Calculated properties

r²SCAN predicts that Sr on Hf's site next to Ti on Hf's site in monoclinic HfO2 [P21/c] (charge -2, atom: Sr with 7 O at 2.28 to 2.50 Å, part of the defect) has a ground-state Bader charge of Sr of 1.58 e.